DFT results

formula & case & functional & maximum Rh-O bond length within the adsorbate [angstrom] & maximum C-O bond length within the adsorbate [angstrom] & maximum Rh-C bond length within the adsorbate [angstrom] \\
\hline
Rh(CH3C(O)CC(CH3)O)(acac) adsorbed on Al/Rh-terminated RhAl(110) & acac: acetylacetonate & rev-vdW-DF2 & 2.10 & 1.38 & 2.17 \\